Relaxed structures from a DFT study of Ni on Ga's site at the Ga core of the Frank partial of vacancy type in GaAs (F-43m)

They can include metastable forms and reference structures, such as a clean host or a free molecule. Learned potentials proposed many of the starting structures, and made any amorphous part.

The defect in the dipole's cell (As308Ga307Ni, net moment 3 μB), relaxed in r2SCAN:
616
Lattice="21.3215 -21.2769 -1.8854 20.0624 21.2769 1.9412 0 0 16.0337" pbc="T T T"
As 23.965 -11.879 0.049
Ga 26.283 -11.049 0.027
As 26.283 -8.591 0.031
Ga 28.53 -7.628 0.006
As 33.072 -7.454 0.04
Ga 7.862 -6.639 0.043
As 28.507 -5.219 0.021
Ga 24.011 -4.545 0.04
As 7.913 -4.169 0.032
Ga 10.277 -3.615 -0.032
Ga 3.343 -2.958 0.03
As 24.119 -2.111 0.039
Ga 29.584 -1.721 0.05
Ga 26.386 -1.226 0.022
As 3.493 -0.473 0.042
As 19.102 -18.344 0.091
Ga 21.486 -17.583 0.093
As 21.58 -15.118 0.072
Ga 23.935 -14.342 0.059
Ga 16.947 -14.095 0.077
As 17.001 -11.63 0.07
Ga 19.346 -10.946 0.065
Ga 12.43 -10.399 0.078
As 19.378 -8.496 0.063
As 12.445 -7.944 0.09
Ga 21.7 -7.754 0.052
Ga 14.814 -7.387 0.059
Ga 35.264 -6.201 0.06
As 21.71 -5.308 0.053
As 14.849 -4.955 0.061
Ga 17.195 -4.324 0.067
Ga 30.582 -3.94 0.072
Ga 37.567 -2.863 0.07
As 17.253 -1.905 0.09
Ga 19.569 -1.169 0.069
Ga 12.705 -0.593 0.095
As 37.7 -0.358 0.051
As 35.199 -3.7 0.181
Ga 14.959 2.122 0.218
As 12.605 1.737 0.871
Ga 9.47 7.564 1.786
As 7.357 6.179 1.938
As 14.091 7.66 1.923
As 9.531 10.021 1.875
Ga 11.68 11.335 1.912
Ga 27.454 -14.298 2.034
As 27.467 -11.798 2.039
Ga 29.678 -10.639 2.014
As 29.743 -8.184 2.03
Ga 25.146 -7.775 2.039
Ga 31.857 -6.803 2.039
As 25.147 -5.323 2.042
Ga 27.406 -4.401 2.024
As 31.969 -4.316 2.038
As 4.499 -3.835 2.032
Ga 6.889 -3.166 2.034
Ni 33.931 -2.854 2.047
As 27.739 -1.971 2.029
Ga 23.009 -1.248 2.047
As 7.171 -0.653 2.023
As 34.104 -0.333 2.039
Ga 4.808 0.315 2.021
Ga 31.957 0.986 2.029
As 23.001 1.179 2.044
Ga 25.31 1.95 2.03
As 4.966 2.816 2.01
As 32.163 3.482 2.021
Ga 7.372 3.604 2.017
Ga 34.546 4.044 2.023
As 25.31 4.358 2.021
As 18.54 4.527 2.044
Ga 27.657 4.922 2.018
Ga 20.829 5.306 2.025
As 34.653 6.53 2.012
As 27.729 7.358 2.004
As 20.846 7.745 1.992
Ga 30.107 7.865 2.007
Ga 23.161 8.481 1.996
Ga 16.337 8.592 1.962
As 30.124 10.324 1.999
As 23.186 10.925 1.982
As 16.303 11.032 1.951
Ga 25.526 11.604 1.988
Ga 18.609 11.873 1.964
As 25.56 14.052 1.978
As 18.628 14.327 1.956
Ga 20.967 15.106 1.966
As 21.034 17.565 1.96
As 22.676 -18.41 2.102
Ga 17.939 -17.483 2.093
As 25.114 -15.152 2.067
As 18.064 -15.005 2.08
Ga 20.423 -14.276 2.077
As 20.477 -11.812 2.068
As 13.546 -11.329 2.071
Ga 22.812 -11.048 2.056
Ga 15.899 -10.712 2.074
As 22.837 -8.59 2.053
As 15.922 -8.261 2.075
As 8.957 -7.564 2.055
Ga 18.27 -7.619 2.068
Ga 11.307 -6.959 2.064
As 18.297 -5.182 2.072
As 11.324 -4.475 2.07
Ga 20.612 -4.452 2.06
Ga 13.734 -4.112 2.067
As 20.7 -2.016 2.063
As 13.712 -1.717 2.076
Ga 16.089 -1.071 2.082
Ga 38.94 0.448 2.051
As 16.262 1.321 2.094
Ga 18.529 2.097 2.062
Ga 13.993 5.266 2.127
As 11.57 4.744 2.537
As 12.748 1.5 3.387
As 10.848 6.88 3.663
As 35.2 -3.701 3.917
Ga 12.893 8.282 3.906
As 12.89 10.716 3.923
As 15.133 14.258 3.943
As 17.482 17.606 3.948
As 19.962 20.875 3.948
Ga 26.27 -11.048 4.045
As 26.274 -8.589 4.047
As 12.447 -7.932 4.045
Ga 28.505 -7.595 4.026
As 33.078 -7.467 4.032
Ga 35.266 -6.203 4.047
As 28.493 -5.196 4.035
Ga 24.015 -4.547 4.049
Ga 30.581 -3.937 4.002
Ga 3.344 -2.961 4.028
Ga 37.566 -2.863 4.047
Ga 29.584 -1.719 4.004
Ga 26.389 -1.232 4.044
As 3.498 -0.477 4
As 37.698 -0.357 4.05
Ga 1.156 0.393 3.994
As 30.567 0.487 4.023
Ga 35.357 0.542 4.004
As 26.418 1.149 4.042
Ga 21.87 2.02 4.048
Ga 15.044 2.117 4.029
As 8.554 2.612 4.046
As 35.623 3.069 4.034
Ga 3.743 3.647 3.996
As 28.747 4.11 4.041
As 21.92 4.453 4.036
Ga 31.135 4.481 4.035
Ga 24.228 5.192 4.04
Ga 17.434 5.352 4.046
As 31.213 6.941 4.017
Ga 33.577 7.487 4.02
As 24.275 7.622 4
As 17.438 7.784 3.987
Ga 26.615 8.274 3.987
Ga 19.735 8.591 3.997
As 26.642 10.709 3.986
As 19.745 11.038 3.975
Ga 29.016 11.252 4
Ga 15.128 11.789 3.952
Ga 22.072 11.799 3.983
As 22.114 14.255 3.972
Ga 24.468 14.969 3.983
Ga 17.45 15.139 3.956
Ga 19.85 18.398 3.957
As 19.104 -18.345 4.1
Ga 21.489 -17.587 4.106
As 21.578 -15.122 4.085
Ga 23.932 -14.347 4.075
Ga 16.944 -14.104 4.082
As 23.957 -11.882 4.063
As 17 -11.638 4.075
Ga 19.346 -10.949 4.073
Ga 12.436 -10.387 4.061
As 19.378 -8.498 4.07
Ga 21.702 -7.757 4.06
Ga 14.813 -7.367 4.085
Ga 7.855 -6.635 4.059
As 21.713 -5.311 4.062
As 14.839 -4.93 4.095
Ga 17.191 -4.321 4.077
As 7.898 -4.162 4.063
As 24.12 -2.114 4.053
As 17.253 -1.902 4.068
Ga 19.569 -1.163 4.057
Ga 12.711 -0.786 4.135
Ga 8.245 0.111 4.148
As 19.57 1.267 4.092
As 15.172 4.511 4.088
Ga 10.267 -3.639 4.177
Ga 11.028 3.091 4.251
As 10.354 -1.221 4.816
Ga 28.641 1.812 4.792
Ga 9.555 7.323 5.787
As 9.597 9.869 5.831
As 7.345 6.142 5.901
As 13.993 7.531 5.939
Ga 11.68 11.314 5.924
Ga 27.49 -14.316 6.047
As 27.485 -11.81 6.036
Ga 29.713 -10.674 5.955
As 29.77 -8.197 6.001
Ga 31.889 -6.792 6.027
Ga 27.411 -4.387 6.044
As 31.889 -4.269 6.035
As 4.464 -3.85 6.041
Ga 34.1 -2.961 5.993
As 27.764 -1.961 6.039
As 34.145 -0.335 6.031
Ga 4.661 0.335 6.03
Ga 38.95 0.448 6.049
Ga 31.956 0.862 6.032
As 22.956 1.168 6.049
Ga 25.237 1.91 6.035
As 4.949 2.818 5.999
As 32.159 3.41 6.028
Ga 7.372 3.596 6.018
Ga 34.531 4.028 6.034
As 25.349 4.34 6.026
Ga 27.681 5.054 6.021
Ga 20.813 5.295 6.041
As 34.648 6.517 6.028
As 27.715 7.454 6.011
As 20.858 7.737 5.998
Ga 30.11 7.885 6.015
Ga 16.25 8.525 5.981
Ga 23.171 8.482 6.002
As 30.132 10.339 6.007
As 23.187 10.923 5.989
As 16.278 10.985 5.961
Ga 25.532 11.585 5.996
Ga 18.588 11.851 5.974
As 25.559 14.039 5.99
As 18.618 14.311 5.962
Ga 20.96 15.098 5.972
As 21.033 17.56 5.96
As 22.688 -18.408 6.114
Ga 17.934 -17.491 6.1
As 25.133 -15.152 6.075
As 18.058 -15.01 6.09
Ga 20.417 -14.279 6.086
As 20.474 -11.814 6.078
As 13.535 -11.31 6.079
Ga 22.808 -11.046 6.067
Ga 15.897 -10.727 6.079
As 22.835 -8.587 6.065
As 15.923 -8.282 6.077
Ga 25.144 -7.769 6.052
As 8.971 -7.571 6.061
Ga 18.267 -7.625 6.076
Ga 11.356 -7.088 6.077
As 25.152 -5.317 6.053
As 18.292 -5.19 6.078
As 11.41 -4.661 6.084
Ga 20.606 -4.459 6.066
Ga 13.746 -4.008 6.101
Ga 6.831 -3.167 6.064
As 20.671 -2.025 6.068
As 13.86 -1.564 6.143
Ga 22.986 -1.259 6.054
Ga 16.21 -1.028 6.089
As 6.922 -0.637 6.084
As 16.062 1.374 6.135
Ga 18.395 2.113 6.08
As 18.512 4.539 6.07
Ga 13.897 5.081 6.074
As 12.108 3.437 6.385
As 10.384 -1.185 7.343
Ga 28.632 1.822 7.267
As 10.703 6.861 7.844
Ga 12.825 8.204 7.936
As 12.872 10.668 7.934
As 15.129 14.255 7.938
As 17.48 17.605 7.938
Ga 26.285 -11.046 8.044
As 26.288 -8.588 8.049
Ga 28.537 -7.625 8.021
As 33.068 -7.45 8.045
As 28.51 -5.215 8.038
As 7.912 -4.169 8.049
Ga 30.561 -3.9 8.042
Ga 10.276 -3.615 7.985
Ga 3.343 -2.958 8.045
Ga 29.556 -1.702 8.05
Ga 26.383 -1.228 8.034
Ga 8.332 0.206 7.964
Ga 1.154 0.395 8.033
As 30.551 0.492 8.035
Ga 35.361 0.511 8.05
As 26.415 1.152 8.03
As 8.584 2.82 8.046
As 35.617 3.046 8.038
Ga 3.764 3.648 8.005
As 28.744 4.118 8.01
As 21.928 4.451 8.04
Ga 31.133 4.479 8.015
Ga 24.233 5.19 8.014
As 31.213 6.939 8.018
Ga 33.573 7.499 8.025
As 24.272 7.621 8.012
As 17.447 7.784 7.982
Ga 26.613 8.27 8.031
Ga 19.742 8.588 7.992
As 26.639 10.705 8.011
As 19.746 11.034 7.98
Ga 29.01 11.249 8.01
Ga 15.107 11.773 7.953
Ga 22.071 11.795 7.99
As 22.106 14.248 7.979
Ga 24.455 14.958 7.987
Ga 17.45 15.135 7.961
Ga 19.857 18.401 7.959
As 19.988 20.879 7.955
As 19.103 -18.344 8.108
Ga 21.489 -17.583 8.11
As 21.58 -15.119 8.089
Ga 23.936 -14.342 8.076
Ga 16.945 -14.102 8.094
As 23.966 -11.878 8.067
As 16.999 -11.635 8.087
Ga 19.344 -10.949 8.082
Ga 12.429 -10.399 8.095
As 19.377 -8.498 8.08
As 12.444 -7.944 8.107
Ga 21.699 -7.756 8.07
Ga 14.814 -7.387 8.076
Ga 7.862 -6.638 8.06
Ga 35.276 -6.252 8.062
As 21.71 -5.309 8.07
As 14.848 -4.955 8.078
Ga 24.012 -4.546 8.057
Ga 17.195 -4.324 8.085
As 35.272 -3.729 8.051
Ga 37.633 -2.854 8.066
As 24.116 -2.112 8.055
As 17.253 -1.905 8.107
Ga 19.569 -1.169 8.085
Ga 12.706 -0.594 8.112
As 3.493 -0.473 8.059
As 37.71 -0.356 8.063
As 19.576 1.261 8.054
Ga 21.874 2.017 8.055
As 15.113 4.526 8.118
Ga 17.39 5.354 8.079
Ga 14.959 2.122 8.235
Ga 10.727 4.355 8.161
As 12.605 1.737 8.889
Ga 9.47 7.566 9.803
As 14.091 7.661 9.94
As 9.531 10.024 9.891
Ga 11.681 11.335 9.928
Ga 29.684 -10.629 10.03
As 29.758 -8.166 10.046
Ga 27.409 -4.395 10.041
As 4.498 -3.835 10.049
As 27.738 -1.965 10.046
As 7.17 -0.653 10.04
Ga 4.808 0.315 10.038
Ga 31.888 0.989 10.046
Ga 25.31 1.949 10.047
As 4.966 2.816 10.027
As 32.16 3.475 10.038
Ga 7.373 3.604 10.034
Ga 34.545 4.03 10.04
As 25.309 4.357 10.038
Ga 27.656 4.922 10.035
Ga 20.83 5.306 10.042
As 7.357 6.181 9.955
As 34.651 6.519 10.029
As 27.728 7.358 10.021
As 20.846 7.745 10.009
Ga 30.106 7.864 10.024
Ga 23.162 8.481 10.013
Ga 16.337 8.593 9.979
As 30.124 10.323 10.015
As 23.186 10.924 9.998
As 16.303 11.033 9.964
Ga 25.526 11.604 10.005
Ga 18.609 11.872 9.98
As 25.56 14.052 9.994
As 18.63 14.327 9.969
Ga 20.97 15.107 9.982
As 21.033 17.566 9.971
As 22.677 -18.409 10.119
Ga 17.937 -17.492 10.112
As 25.115 -15.15 10.083
As 18.061 -15.012 10.098
Ga 20.421 -14.279 10.095
Ga 27.456 -14.294 10.051
As 20.477 -11.815 10.085
As 27.471 -11.792 10.056
As 13.545 -11.331 10.087
Ga 22.812 -11.048 10.073
Ga 15.898 -10.714 10.09
As 22.838 -8.589 10.07
As 15.921 -8.263 10.091
Ga 25.148 -7.773 10.055
As 8.957 -7.564 10.072
Ga 18.269 -7.62 10.085
Ga 11.307 -6.959 10.081
Ga 31.89 -6.792 10.056
As 25.15 -5.321 10.058
As 18.297 -5.183 10.089
As 11.324 -4.475 10.087
Ga 20.612 -4.452 10.077
As 31.888 -4.271 10.055
Ga 13.734 -4.112 10.084
Ga 6.888 -3.166 10.051
Ga 34.062 -2.929 10.063
As 20.7 -2.016 10.079
As 13.712 -1.717 10.093
Ga 23.009 -1.248 10.064
Ga 16.09 -1.071 10.099
As 34.077 -0.304 10.057
Ga 38.946 0.452 10.068
As 23.001 1.179 10.06
As 16.262 1.321 10.111
Ga 18.53 2.098 10.079
As 18.541 4.527 10.061
Ga 13.993 5.266 10.144
As 11.57 4.745 10.554
As 12.749 1.5 11.404
As 10.848 6.882 11.679
Ga 12.894 8.283 11.923
As 12.889 10.718 11.94
Ga 28.512 -7.591 12.044
Ga 3.343 -2.961 12.047
Ga 29.554 -1.701 12.039
As 3.498 -0.477 12.018
Ga 1.157 0.393 12.014
Ga 15.044 2.117 12.046
As 35.618 3.049 12.05
Ga 3.745 3.648 12.013
As 31.213 6.938 12.033
Ga 33.576 7.485 12.035
As 24.275 7.622 12.017
As 17.438 7.785 12.004
Ga 26.615 8.274 12.004
Ga 19.735 8.591 12.014
As 26.642 10.709 12.003
As 19.745 11.038 11.992
Ga 29.016 11.252 12.016
Ga 15.13 11.781 11.969
Ga 22.072 11.799 12
As 15.142 14.257 11.96
As 22.114 14.256 11.989
Ga 24.468 14.969 12
Ga 17.462 15.133 11.973
As 17.494 17.601 11.965
Ga 19.863 18.398 11.974
As 19.965 20.875 11.965
As 19.105 -18.345 12.121
Ga 21.489 -17.586 12.124
As 21.578 -15.121 12.102
Ga 23.933 -14.345 12.091
Ga 16.944 -14.104 12.099
As 23.958 -11.88 12.08
As 17 -11.638 12.092
Ga 26.272 -11.046 12.061
Ga 19.346 -10.949 12.089
Ga 12.436 -10.387 12.076
As 26.279 -8.586 12.062
As 19.378 -8.498 12.086
As 12.447 -7.932 12.061
Ga 21.701 -7.757 12.076
As 33.073 -7.463 12.062
Ga 14.812 -7.367 12.101
Ga 7.855 -6.635 12.076
Ga 35.278 -6.254 12.08
As 21.713 -5.311 12.078
As 28.497 -5.192 12.053
As 14.84 -4.929 12.111
Ga 24.016 -4.548 12.066
Ga 17.191 -4.321 12.094
As 7.898 -4.162 12.08
Ga 30.559 -3.898 12.065
As 35.272 -3.729 12.081
Ga 37.632 -2.852 12.085
As 24.118 -2.114 12.071
As 17.254 -1.902 12.085
Ga 19.569 -1.163 12.074
Ga 26.385 -1.233 12.065
As 37.709 -0.354 12.072
As 30.553 0.492 12.058
Ga 35.36 0.513 12.064
As 26.415 1.148 12.062
As 19.57 1.267 12.109
Ga 21.871 2.019 12.066
As 8.554 2.612 12.063
As 28.744 4.112 12.06
As 15.172 4.511 12.105
As 21.92 4.453 12.053
Ga 31.132 4.477 12.056
Ga 24.228 5.191 12.058
Ga 17.434 5.353 12.063
Ga 10.266 -3.639 12.193
Ga 12.711 -0.785 12.152
Ga 8.245 0.111 12.165
Ga 11.028 3.091 12.268
As 10.354 -1.221 12.832
Ga 28.631 1.82 12.82
Ga 9.556 7.324 13.803
As 9.596 9.873 13.849
As 7.346 6.144 13.917
Ga 11.681 11.313 13.942
Ga 29.712 -10.674 13.974
As 29.769 -8.197 14.021
Ga 4.662 0.336 14.048
As 4.949 2.818 14.016
As 32.159 3.41 14.048
Ga 7.373 3.597 14.034
As 25.349 4.34 14.045
Ga 27.681 5.055 14.043
As 34.648 6.517 14.041
As 13.993 7.531 13.956
As 27.715 7.454 14.029
As 20.858 7.737 14.015
Ga 30.11 7.885 14.031
Ga 16.25 8.525 13.998
Ga 23.171 8.482 14.019
As 30.132 10.339 14.023
As 23.187 10.924 14.006
As 16.278 10.987 13.981
Ga 25.532 11.585 14.013
Ga 18.588 11.85 13.993
As 25.559 14.039 14.007
As 18.619 14.311 13.983
Ga 20.962 15.098 13.99
As 21.031 17.56 13.983
As 22.688 -18.408 14.132
Ga 17.937 -17.482 14.12
As 25.133 -15.152 14.092
As 18.061 -15.003 14.107
Ga 20.419 -14.274 14.103
Ga 27.49 -14.316 14.064
As 20.476 -11.811 14.094
As 27.485 -11.81 14.052
As 13.536 -11.309 14.094
Ga 22.809 -11.044 14.084
Ga 15.898 -10.726 14.096
As 22.836 -8.586 14.08
As 15.923 -8.281 14.093
Ga 25.144 -7.768 14.067
As 8.971 -7.571 14.078
Ga 18.268 -7.625 14.092
Ga 11.357 -7.088 14.094
Ga 31.888 -6.792 14.065
As 25.152 -5.317 14.071
As 18.292 -5.189 14.095
As 11.41 -4.661 14.101
Ga 20.607 -4.458 14.082
Ga 27.411 -4.387 14.062
As 31.889 -4.268 14.071
Ga 13.746 -4.008 14.118
As 4.464 -3.85 14.059
Ga 6.831 -3.167 14.081
Ga 34.101 -2.961 14.131
As 20.672 -2.024 14.086
As 27.764 -1.962 14.067
Ga 22.986 -1.259 14.073
Ga 16.21 -1.028 14.106
As 6.922 -0.637 14.101
As 34.145 -0.334 14.082
Ga 38.95 0.448 14.086
Ga 31.956 0.862 14.063
As 22.956 1.168 14.068
Ga 25.237 1.91 14.056
Ga 18.395 2.113 14.097
Ga 34.531 4.029 14.052
As 18.512 4.539 14.087
Ga 13.897 5.081 14.091
Ga 20.813 5.295 14.058
As 13.86 -1.564 14.16
As 16.062 1.374 14.152
As 12.108 3.436 14.401
Ga 28.641 1.814 15.295
As 10.384 -1.185 15.36
As 10.703 6.861 15.86
Ga 8.332 0.206 15.981
Ga 3.764 3.648 16.022
As 28.747 4.116 16.029
Ga 31.135 4.482 16.036
Ga 24.233 5.19 16.032
As 31.213 6.943 16.033
Ga 33.573 7.502 16.04
As 24.272 7.621 16.029
As 17.447 7.784 15.999
Ga 12.825 8.204 15.953
Ga 26.613 8.271 16.049
Ga 19.742 8.588 16.009
As 12.872 10.668 15.952
As 26.639 10.705 16.028
As 19.746 11.034 15.998
Ga 29.011 11.25 16.026
Ga 15.107 11.773 15.977
Ga 22.071 11.795 16.007
As 22.106 14.248 15.998
As 15.128 14.256 15.981
Ga 24.455 14.958 16.004
Ga 17.45 15.135 15.982
As 17.479 17.605 15.989
Ga 19.857 18.401 15.988
As 19.988 20.879 15.974
Ga 1.154 0.394 16.053
As 30.565 0.487 16.07
Ga 35.358 0.541 16.11
As 26.419 1.153 16.05
As 19.575 1.261 16.071
Ga 21.874 2.017 16.072
As 8.584 2.82 16.062
As 35.623 3.066 16.054
As 15.113 4.526 16.135
As 21.928 4.451 16.057
Ga 17.39 5.354 16.096
Ga 10.727 4.355 16.178
